First-principles data

a Σ3(112) grain boundary in Ir with Cl in hole 1 by r²SCAN (CP2K, on a learned potential's structure, mesh ang: 28, transmission mesh ang: 130) => specific resistance 0.938 fΩ m²
Σ13(510) grain boundary in tungsten with fluorine segregated to interstitial site 1 by r²SCAN (CP2K, on a learned potential's structure, mesh ang: 28, transmission mesh ang: 130) => specific resistance 1.358 fΩ m²
pristine Σ9(114) Cu GB by LDA (CP2K, on a learned potential's structure, mesh ang: 28, transmission mesh ang: 130) => specific resistance 0.115 fΩ m²
(10-14) ruthenium grain boundary containing an interstitial carbon impurity in cavity 1 by r²SCAN (CP2K, on a learned potential's structure, mesh ang: 28, transmission mesh ang: 130) => specific resistance 0.665 fΩ m²